First-principles data

At the MACE-MPA-0 (machine-learned potential) level, P substituting for Se (site 2 of 3) in TaMoSSe3 (space group P3m1) (1 in 12) (remark: doubtful: it includes the strain energy of another functional's geometry) shows a substitution energy of 1.31 eV. According to PBEsol, Sn substituting for Ga in Zr3Nb2Ga3 (space group P63/mcm) (1 in 12) has a substitution energy of 0.02 eV. At the MACE-MPA-0 (machine-learned potential) level, cobalt replacing palladium in PdSbTe (space group P213, no. 198) (1 in 8) shows a substitution energy of 0.62 eV. At the rev-vdW-DF2 level, magnesium replacing scandium in Ge2Sc2Te5 (space group P-3m1, no. 164) (1 in 8) shows a substitution energy of 1.71 eV. According to PBE, gallium replacing tin (site 3 of 4) in SnSi2 (space group Cm, no. 8) (1 in 12) (remark: doubtful: it includes the strain energy of another functional's geometry) has a substitution energy of -0.23 eV. According to PBEsol, gallium replacing gold in PdAu (space group R-3m, no. 166) (1 in 16) has a substitution energy of -1.40 eV. At the PBE+D3(BJ) level, magnesium replacing indium (next to 3 As and 1 P) in In2GaPAs2 (space group P3m1, no. 156) (1 in 8) (remark: doubtful: it includes the strain energy of another functional's geometry) shows a substitution energy of -0.04 eV. According to PBEsol, sulfur replacing chlorine in cesium hexachlorotitanate (space group Fm-3m, no. 225) (1 in 24) has a substitution energy of 2.93 eV. According to MACE-MPA-0 (machine-learned potential), carbon replacing nitrogen in rock-salt scandium nitride (space group Fm-3m, no. 225) (1 in 16) has a substitution energy of 3.55 eV. According to PBE, Mo substituting for Nb in TiNbAl6 (space group Cmmm) (1 in 4) (remark: doubtful: it includes the strain energy of another functional's geometry) has a substitution energy of 0.37 eV. According to rVV10, Ga substituting for Ge (site 3 of 5) in Ge5Si11 (space group Pm) (1 in 10) (remark: doubtful: it includes the strain energy of another functional's geometry) has a substitution energy of 0.25 eV. At the PBEsol level, lead replacing indium (site 3 of 4) in In4GaAs2Sb3 (space group Cm, no. 8) (1 in 12) (remark: doubtful) shows a substitution energy of 0.76 eV. At the PBEsol level, gallium replacing aluminum (next to 9 Al and 3 Cu) in CuAl3 (space group P-3m1, no. 164) (1 in 27) shows a substitution energy of 0.08 eV. At the PET-OMat-S (machine-learned potential) level, Sb substituting for Hf in HfSiO4 (space group I41/amd) (1 in 6) shows a substitution energy of 8.27 eV. According to SevenNet-l3i5+D3(BJ) (machine-learned potential), Cl substituting for Se (next to 1 Pt and 2 Sn) in Sn3PtS6Se2 (space group P1) (1 in 4) has a substitution energy of -0.81 eV. According to rVV10, Sn substituting for Bi (site 2 of 2) in YScPt2Bi2 (space group P-4m2) (1 in 8) (remark: doubtful: it includes the strain energy of another functional's geometry) has a substitution energy of -0.47 eV. At the SevenNet-l3i5 (machine-learned potential) level, nitrogen replacing oxygen (next to 3 Mg and 1 Zn) in MgZn2O3 (space group P3m1, no. 156) (1 in 12) shows a substitution energy of 5.24 eV. At the PBE+D3(BJ) level, phosphorus replacing sulfur (site 3 of 4) in WMoS4 (space group R3m, no. 160) (under +1% of biaxial strain in the (0001) plane, 1 in 16) shows a substitution energy of 1.70 eV. At the rev-vdW-DF2 level, indium replacing molybdenum in TaMoSe2Te2 (space group P3m1, no. 156) (1 in 4) shows a substitution energy of 3.02 eV. According to PBEsol, silicon replacing arsenic (next to 1 Ga and 3 In) in InGaAs2 (space group P3m1, no. 156) (1 in 18) has a substitution energy of 1.35 eV. According to PBEsol, Sb substituting for Si in Hf2CSi (space group Pmn21) (1 in 8) has a substitution energy of 0.17 eV. According to r2SCAN+D3(BJ), arsenic replacing tellurium (site 2 of 3) in Bi2Sb2Se3Te3 (space group R3m, no. 160) (1 in 12) has a substitution energy of 0.90 eV. According to PBE, bismuth replacing magnesium (site 1 of 3) in CaMg7Si4 (space group P-43m, no. 215) (1 in 14) has a substitution energy of 1.35 eV. According to LDA, arsenic replacing germanium in SnGe (space group P63mc, no. 186) (1 in 18) (remark: doubtful: it includes the strain energy of another functional's geometry) has a substitution energy of 0.24 eV. According to SevenNet-0 (machine-learned potential), F substituting for O in stishovite (SiO2) (space group P42/mnm) (1 in 16) has a substitution energy of 1.51 eV. According to PET-MAD-S 1.6 (machine-learned potential), Bi substituting for Sb in Ga4Al2As5Sb (space group Pm) (1 in 4) has a substitution energy of 0.69 eV. According to PBEsol, silicon replacing gallium in InGa2N3 (space group I-4m2, no. 119) (under +2% of biaxial strain in the (001) plane (on the ordered crystal's own axes), 1 in 10) has a substitution energy of -0.70 eV. At the LDA level, gallium replacing tin in SnGeSe4 (space group P-3m1, no. 164) (1 in 4) shows a substitution energy of 0.12 eV. According to PET-OMat-S (machine-learned potential), germanium replacing indium (next to 1 As and 3 Sb) in In2AlAsSb2 (space group P3m1, no. 156) (under +2% of biaxial strain in the (0001) plane (on the ordered crystal's own axes), 1 in 8) has a substitution energy of 0.51 eV. According to PBE, indium replacing cadmium in Li2CdGeSe4 (space group I-42m, no. 121) (1 in 5) (remark: doubtful) has a substitution energy of 0.50 eV. At the PBE level, cadmium replacing silver (site 2 of 2) in Ag3Cu3Sn2 (space group Pmm2, no. 25) (under -0.75% of biaxial strain in the (100) plane (on the ordered crystal's own axes), 1 in 12) (remark: doubtful: it includes the strain energy of another functional's geometry) shows a substitution energy of 0.47 eV. At the SCAN level, molybdenum replacing chromium (next to 4 Cr and 4 Si) in trichromium silicide (space group Fm-3m, no. 225) (1 in 24) (remark: doubtful: it includes the strain energy of another functional's geometry) shows a substitution energy of 0.82 eV.